Calculated properties

crystal & case & functional & remark & energy required to push the molecule through the adsorbed layer, relative to the gas [eV] \\
\hline
AlCl3 adsorbed on Al/Sc-terminated Al3Sc(111) precovered with 7.7 Br per nm² & 1.16 nm² cell & r2SCAN+rVV10//rev-vdW-DF2 & a rough estimate, and no saddle & 0.60 \\
H$_{2}$ on the Al/Rh-terminated (110) surface of RhAl at an initial I coverage of 4.9 atoms nm⁻² & periodic surface cell of 1.01 square nanometres & optB88-vdW//rev-vdW-DF2 & a rough estimate, and no saddle & 0.40 \\
Ni(CO)$_{4}$* on CH$_{3}$-precovered Ni-terminated δ-Ni$_{2}$Si(100) (cell axes ordered b < a < c, 5.7 CH$_{3}$ per nm²) & periodic surface cell of 1.05 square nanometres & RPBE//rev-vdW-DF2 & a rough estimate, and no saddle; the path's top lies elsewhere & 1.67 \\
I-precovered (6.2 nm⁻²), Al-terminated θ-CuAl$_{2}$(001) with adsorbed Al(C$_{2}$H$_{5}$)$_{3}$ & periodic surface cell of 1.46 square nanometres & r2SCAN+rVV10//rev-vdW-DF2 & a rough estimate, and no saddle & 0.71 \\